First-principles data

MoCp(CO)2(NO) adsorbed on Mo(321) precovered with 1.8 (Cp) per nm² (surface cell area 1.67 nm²) was studied in rev-vdW-DF2 (remark: an adsorbed state may be short-lived), where its shortest bond from adsorbate Mo to surface Mo equals 2.85 Å, its shortest bond from adsorbate C to surface Mo equals 2.15 Å, its shortest bond from adsorbate O to surface Mo equals 2.09 Å, its shortest bond from adsorbate N to surface Mo equals 2.05 Å, its longest Mo-C bond length within the adsorbate equals 2.36 Å and its longest C-C bond length within the adsorbate equals 1.43 Å.